DFT results

- clean TiN(100) surface, reaction RuO4 → RuO3* + O* at a full inhibitor layer of diethyl sulfide (bound by Et2S → C2H5S* + C2H5*; 2.2 per nm²), 10 Pa gas pressure, 1.78 nm² cell: transition-state theory on optB88-vdW//r2SCAN+rVV10 (remark: not checked against measurements; an unconfirmed saddle; its electronic state is in doubt; other bonds change too; with estimated vibrations) log10 of the net turnover frequency in s⁻¹ at 150 °C, neglecting competing reactions 4.3, log10 of the net turnover frequency in s⁻¹ at 250 °C, neglecting competing reactions 4.2, log10 of the net turnover frequency in s⁻¹ at 350 °C, neglecting competing reactions 4.2
- bare (0001) face of ruthenium, reaction AlEt3 → AlEt2* + Et* (AlEt3 = triethylaluminium) at a full inhibitor layer of butanethiol (bound by BuSH → C4H9S* + ½ H2; 5.7 per nm²), 10 Pa gas pressure, 1.57 nm² cell: transition-state theory on rev-vdW-DF2//r2SCAN+rVV10 (remark: not checked against measurements; from a constrained structure, not a true saddle; the final products' energy is unknown; the inhibitors move aside, over an unknown barrier; with estimated vibrations) log10 of the net turnover frequency in s⁻¹ at 150 °C, neglecting competing reactions -42.6, log10 of the net turnover frequency in s⁻¹ at 250 °C, neglecting competing reactions -35.0, log10 of the net turnover frequency in s⁻¹ at 350 °C, neglecting competing reactions -29.8
- model Ru native oxide: disordered RuO2 overlayer on Ru(0001), 3.8 OH per nm², reaction O-[C4H12NSi]* + Hf(NMe2)4 → O-Hf(NMe2)3* + [C4H12NSi]NMe2 (Hf(NMe2)4 = tetrakis(dimethylamido)hafnium) at a full inhibitor layer of bis(dimethylamino)dimethylsilane (bound by SiMe2(NMe2)2 + H* → SiC4H12N* + C2H7N; 1.9 per nm²), 10 Pa gas pressure, 1.57 nm² cell: transition-state theory on r2SCAN+rVV10 (remark: not checked against measurements; from a constrained structure, not a true saddle; one patch of a glass that a learned potential made; with estimated vibrations) log10 of the net turnover frequency in s⁻¹ at 150 °C, neglecting competing reactions -6.3, log10 of the net turnover frequency in s⁻¹ at 250 °C, neglecting competing reactions -6.1, log10 of the net turnover frequency in s⁻¹ at 350 °C, neglecting competing reactions -6.0
- Ge(100)-p(2×2) (bare surface, buckled dimers), reaction Si3H8 → Si2H5* + SiH3*, 10 Pa gas pressure, 1.28 nm² cell: transition-state theory on HSE06-D3(BJ)//r2SCAN+rVV10 (remark: r2SCAN+rVV10 missed its lab check on sticking probabilities; a lower path may exist; with estimated vibrations) log10 of the net turnover frequency in s⁻¹ at 150 °C, neglecting competing reactions -0.4, log10 of the net turnover frequency in s⁻¹ at 250 °C, neglecting competing reactions -0.5, log10 of the net turnover frequency in s⁻¹ at 350 °C, neglecting competing reactions -0.5, log10 of the net turnover frequency in s⁻¹ at 450 °C, neglecting competing reactions -0.6
- Ru(chd)(CO)2*-decorated amorphous Al2O3 (7.2 OH per nm²), made by Ru(chd)(CO)3 → Ru(chd)(CO)2* + CO, reaction Ru(chd)(CO)2* + H2 → Ru(chd)(CO)(H2)* + CO, 10 Pa gas pressure, 1.11 nm² cell: transition-state theory on optB88-vdW//r2SCAN+rVV10 (remark: not checked against measurements; one patch of a glass that a learned potential made; the ligand could probably leave far faster unaided; the slab has a lower form) log10 of the net turnover frequency in s⁻¹ at 150 °C, neglecting competing reactions -15.5, log10 of the net turnover frequency in s⁻¹ at 250 °C, neglecting competing reactions -11.5, log10 of the net turnover frequency in s⁻¹ at 350 °C, neglecting competing reactions -8.8, log10 of the net turnover frequency in s⁻¹ at 450 °C, neglecting competing reactions -6.9
- H-covered Si0.5Ge0.5(100)-(2×1) in which both atoms of every dimer carry one H each, reaction MoF6 → MoF5* + F* (opening one of the surface's Si-Ge bonds), 10 Pa gas pressure, 1.22 nm² cell: transition-state theory on rev-vdW-DF2//r2SCAN+rVV10 (remark: this method missed its lab check on sticking probabilities; a spin crossing wasn't calculated; an electron probably moves on adsorption; from a constrained structure, not a true saddle; its electronic state is in doubt; one random arrangement of the alloy; the path was followed in a higher electronic state; the product can fall back, so it assumes a further step that takes 1 s; with estimated vibrations) log10 of the net turnover frequency in s⁻¹ at 150 °C, neglecting competing reactions -8.2, log10 of the net turnover frequency in s⁻¹ at 250 °C, neglecting competing reactions -9.1, log10 of the net turnover frequency in s⁻¹ at 350 °C, neglecting competing reactions -9.8, log10 of the net turnover frequency in s⁻¹ at 450 °C, neglecting competing reactions -10.2
- amorphous SiO2 with 4.1 OH/nm², reaction O-[C3H9Si]* + Mn(iPr-amd)2 → O-Mn(iPr-amd)* + [C3H9Si]iPr-amd (Mn(iPr-amd)2 = bis(N,N'-diisopropylacetamidinato)manganese) at a full inhibitor layer of (dimethylamino)trimethylsilane (bound by SiMe3(NMe2) + H* → SiC3H9* + C2H7N; 2.8 per nm²), 10 Pa gas pressure, 1.45 nm² cell: transition-state theory on r2SCAN+rVV10 (remark: not checked against measurements; a higher saddle may lie on the way; an unconfirmed saddle; one patch of a glass that a learned potential made; the slab has a lower form; with estimated vibrations) log10 of the net turnover frequency in s⁻¹ at 150 °C, neglecting competing reactions -38.9, log10 of the net turnover frequency in s⁻¹ at 250 °C, neglecting competing reactions -32.8, log10 of the net turnover frequency in s⁻¹ at 350 °C, neglecting competing reactions -28.6
- (001)-oriented monoclinic HfO2 with an aminated surface of 3.8 NH2 bridges and 3.8 OH bridges per nm², reaction O-H* + Ru(EtCp)2 → O-Ru(EtCp)* + EtCpH (Ru(EtCp)2 = bis(ethylcyclopentadienyl)ruthenium), 10 Pa gas pressure, 1.06 nm² cell: transition-state theory on HSE06-D3(BJ)//r2SCAN+rVV10 (remark: r2SCAN+rVV10 missed its lab check on sticking probabilities; a higher saddle may lie on the way; crowded by its periodic images; the slab has a lower form) log10 of the net turnover frequency in s⁻¹ at 150 °C, neglecting competing reactions -16.8, log10 of the net turnover frequency in s⁻¹ at 250 °C, neglecting competing reactions -13.7, log10 of the net turnover frequency in s⁻¹ at 350 °C, neglecting competing reactions -11.6, log10 of the net turnover frequency in s⁻¹ at 450 °C, neglecting competing reactions -10.1
- bare CoSi2(111), ending in a Si-Co-Si trilayer, reaction MoO2Cl2 → MoO2Cl* + Cl* at a full inhibitor layer of butanethiol (bound by BuSH → C4H9S* + H*; 3.6 per nm²), less one molecule per cell,, 1.10 nm² cell, gas at 10 Pa: transition-state theory on optB88-vdW//r2SCAN+rVV10 (remark: not checked against measurements; the product can fall back, so it assumes a further step that takes 1 s; with estimated vibrations) log10 of the net turnover frequency in s⁻¹ at 250 °C, neglecting competing reactions -2.5, log10 of the net turnover frequency in s⁻¹ at 400 °C, neglecting competing reactions -2.1, log10 of the net turnover frequency in s⁻¹ at 550 °C, neglecting competing reactions -4.0
- bare (110) face of tungsten, reaction MoOF4 → MoF4* + O* at a full inhibitor layer of butanethiol (bound by BuSH → C4H9S* + ½ H2; 6.1 per nm²), less one molecule per cell,, 10 Pa gas pressure, 1.48 nm² cell: transition-state theory on rev-vdW-DF2//r2SCAN+rVV10 (remark: not checked against measurements; from a constrained structure, not a true saddle; the adsorbed precursor is ionized, so this holds only at about one per cell; the rate leaves out the wait in a deeper state, so may be far too fast; the reference layer relaxed to a lower form; the top may be a constrained point on the way into the layer; with estimated vibrations) log10 of the net turnover frequency in s⁻¹ at 250 °C, neglecting competing reactions 4.2, log10 of the net turnover frequency in s⁻¹ at 400 °C, neglecting competing reactions 4.2, log10 of the net turnover frequency in s⁻¹ at 550 °C, neglecting competing reactions 4.1
- bare Co(0001), reaction CoCp(CO)2 → Co(C5H5)(CO)* + CO* (CoCp(CO)2 = dicarbonyl(cyclopentadienyl)cobalt), 0.84 nm² cell, gas at 10 Pa: transition-state theory on r2SCAN+rVV10 (remark: this method missed its lab check on sticking probabilities; with estimated vibrations) log10 of the net turnover frequency in s⁻¹ at 150 °C, neglecting competing reactions 4.3, log10 of the net turnover frequency in s⁻¹ at 250 °C, neglecting competing reactions 4.2, log10 of the net turnover frequency in s⁻¹ at 350 °C, neglecting competing reactions 4.1, log10 of the net turnover frequency in s⁻¹ at 450 °C, neglecting competing reactions 3.9
- bare (111) face of copper, reaction [C4H9S]* + CoCp(CO)2 → C5H5* + [C4H9S]Co(CO)2 (CoCp(CO)2 = dicarbonyl(cyclopentadienyl)cobalt) at a full inhibitor layer of butanethiol (bound by BuSH → C4H9S* + ½ H2; 6.1 per nm²), 10 Pa gas pressure, 1.48 nm² cell: transition-state theory on optB88-vdW//r2SCAN+rVV10 (remark: not checked against measurements; an inhibitor lifts off the surface, over an unknown barrier; from a constrained structure, not a true saddle; its electronic state is in doubt; the final products' energy is unknown; with estimated vibrations) log10 of the net turnover frequency in s⁻¹ at 150 °C, neglecting competing reactions -37.7, log10 of the net turnover frequency in s⁻¹ at 250 °C, neglecting competing reactions -30.7, log10 of the net turnover frequency in s⁻¹ at 350 °C, neglecting competing reactions -25.8
- 4H-SiC(0001), with one OH on each top Si atom, reaction O-H* + HfCp(NMe2)3 → O-Hf(C5H5)(NMe2)2* + HNMe2 (HfCp(NMe2)3 = (cyclopentadienyl)tris(dimethylamido)hafnium), 0.98 nm² cell, gas at 10 Pa: transition-state theory on HSE06-D3(BJ)//r2SCAN+rVV10 (remark: r2SCAN+rVV10 missed its lab check on sticking probabilities; a higher saddle may lie on the way; on the hexagonally stacked one of this polytype's two terraces) log10 of the net turnover frequency in s⁻¹ at 150 °C, neglecting competing reactions 2.9, log10 of the net turnover frequency in s⁻¹ at 250 °C, neglecting competing reactions 1.6, log10 of the net turnover frequency in s⁻¹ at 350 °C, neglecting competing reactions 0.7, log10 of the net turnover frequency in s⁻¹ at 450 °C, neglecting competing reactions 0.1
- (0001)-oriented hexagonal La2O3 with a hydroxyl-terminated surface carrying 10.0 OH sites per nm², reaction Ru(tmm)(CO)3 → RuC7H6O3* (in which the surface's O-H bond parts; Ru(tmm)(CO)3 = tricarbonyl(trimethylenemethane)ruthenium), 10 Pa gas pressure, 1.20 nm² cell: transition-state theory on r2SCAN+rVV10 (remark: this method missed its lab check on sticking probabilities; includes a rearrangement of the surface; the product can fall back, so it assumes a further step that takes 1 s; the slab has a lower form; the surface has many forms, and lower ones may exist) log10 of the net turnover frequency in s⁻¹ at 150 °C, neglecting competing reactions -0.5, log10 of the net turnover frequency in s⁻¹ at 250 °C, neglecting competing reactions -3.3, log10 of the net turnover frequency in s⁻¹ at 350 °C, neglecting competing reactions -5.2, log10 of the net turnover frequency in s⁻¹ at 450 °C, neglecting competing reactions -6.5
- amorphous MoO3, OH coverage 4.1 nm⁻² (native MoOx model), reaction [C2H5O]* + HfCl4 → Cl* + [C2H5O]HfCl3 at a full inhibitor layer of ethanol (bound by EtOH + OH* → C2H5O* + H2O; 3.4 per nm²), 10 Pa gas pressure, 1.46 nm² cell: transition-state theory on HSE06-D3(BJ)//r2SCAN+rVV10 (remark: not checked against measurements; from a constrained structure, not a true saddle; one patch of a glass that a learned potential made; with estimated vibrations) log10 of the net turnover frequency in s⁻¹ at 150 °C, neglecting competing reactions -0.3, log10 of the net turnover frequency in s⁻¹ at 250 °C, neglecting competing reactions 2.8, log10 of the net turnover frequency in s⁻¹ at 350 °C, neglecting competing reactions 3.8
- (2×1)-O/Mo(110) with 1/2 ML of O at 3-fold sites, reaction MoCl5 → MoCl4* + Cl* at a full inhibitor layer of (dimethylamino)trimethylsilane (bound by SiMe3(NMe2) → SiC3H9* + C2H6N*; 1.1 per nm²), 10 Pa gas pressure, 1.82 nm² cell: transition-state theory on r2SCAN+rVV10 (remark: not checked against measurements; an upper limit; other bonds change too; the inhibitors move aside, over an unknown barrier; with estimated vibrations) log10 of the net turnover frequency in s⁻¹ at 250 °C, neglecting competing reactions 4.1, log10 of the net turnover frequency in s⁻¹ at 400 °C, neglecting competing reactions 4.1, log10 of the net turnover frequency in s⁻¹ at 550 °C, neglecting competing reactions 4.0
- amorphous Si3N4 surface with 4.3 NH2 nm⁻² and 4.3 NH nm⁻², reaction N-H* + Ru(acac)2(CO)2 → N-Ru(acac)(CO)2* + Hacac (Ru(acac)2(CO)2 = bis(acetylacetonato)dicarbonylruthenium), 10 Pa gas pressure, 2.33 nm² cell: transition-state theory on optB88-vdW//r2SCAN+rVV10 (remark: r2SCAN+rVV10 missed its lab check on sticking probabilities; its edge-sharing tetrahedra may be unusually reactive; one patch of a glass that a learned potential made; the saddle may be that of another motion; the slab has a lower form) log10 of the net turnover frequency in s⁻¹ at 150 °C, neglecting competing reactions -8.1, log10 of the net turnover frequency in s⁻¹ at 250 °C, neglecting competing reactions -6.0, log10 of the net turnover frequency in s⁻¹ at 350 °C, neglecting competing reactions -4.9, log10 of the net turnover frequency in s⁻¹ at 450 °C, neglecting competing reactions -4.4
- bare c-TaN(100) (distorted), reaction Mo(C6H6)2 → C12H11Mo* + H* (by C-H scission, on the surface's metal atoms), 10 Pa gas pressure, 1.54 nm² cell: transition-state theory on r2SCAN+rVV10 (remark: this method missed its lab check on sticking probabilities; a lower, reacted state exists; a structure isn't fully relaxed; the ideal slab's distortion is peculiar to this cell; the saddle may be that of another motion; with estimated vibrations) log10 of the net turnover frequency in s⁻¹ at 150 °C, neglecting competing reactions -9.7, log10 of the net turnover frequency in s⁻¹ at 250 °C, neglecting competing reactions -7.2, log10 of the net turnover frequency in s⁻¹ at 350 °C, neglecting competing reactions -6.2, log10 of the net turnover frequency in s⁻¹ at 450 °C, neglecting competing reactions -5.4
- native oxide of Co metal (wurtzite CoO(0001) model, 5.7 bridging OH groups per nm²), reaction Ru(tmm)(CO)3 → C7H5O3Ru* + H* (by C-H scission, and then H2O leaves to the gas; Ru(tmm)(CO)3 = tricarbonyl(trimethylenemethane)ruthenium) at a full inhibitor layer of 3-hexyne (bound by hexyne + H* → C6H11*; 2.8 per nm²), 10 Pa gas pressure, 1.40 nm² cell: transition-state theory on rev-vdW-DF2//r2SCAN+rVV10 (remark: not checked against measurements; an unconfirmed saddle; this method nearly closes the oxide's gap; with estimated vibrations) log10 of the net turnover frequency in s⁻¹ at 150 °C, neglecting competing reactions -34.0, log10 of the net turnover frequency in s⁻¹ at 250 °C, neglecting competing reactions -26.9, log10 of the net turnover frequency in s⁻¹ at 350 °C, neglecting competing reactions -22.1
- bare (111) face of iridium, reaction HfCp(NMe2)3 → Hf(NMe2)3* + C5H5* (HfCp(NMe2)3 = (cyclopentadienyl)tris(dimethylamido)hafnium), 10 Pa gas pressure, 1.02 nm² cell: transition-state theory on rev-vdW-DF2//r2SCAN+rVV10 (remark: this method missed its lab check on sticking probabilities; crowded by its periodic images; the adsorbed molecule has a nearly broken bond; the product can fall back, so it assumes a further step that takes 1 s; with estimated vibrations) log10 of the net turnover frequency in s⁻¹ at 150 °C, neglecting competing reactions -7.0, log10 of the net turnover frequency in s⁻¹ at 250 °C, neglecting competing reactions -3.9, log10 of the net turnover frequency in s⁻¹ at 350 °C, neglecting competing reactions -3.5, log10 of the net turnover frequency in s⁻¹ at 450 °C, neglecting competing reactions -3.2
- bare (111) face of platinum, reaction [C4H9O3P]H* + HfCl4 → [C4H9O3P]HfCl3* + HCl at a full inhibitor layer of butylphosphonic acid (bound by BuPO3H2 → PC4H10O3* + ½ H2; 4.8 per nm²), 10 Pa gas pressure, 1.67 nm² cell: transition-state theory on r2SCAN+rVV10 (remark: not checked against measurements; from a constrained structure, not a true saddle; with estimated vibrations) log10 of the net turnover frequency in s⁻¹ at 150 °C, neglecting competing reactions 2.1, log10 of the net turnover frequency in s⁻¹ at 250 °C, neglecting competing reactions 1.7, log10 of the net turnover frequency in s⁻¹ at 350 °C, neglecting competing reactions 1.4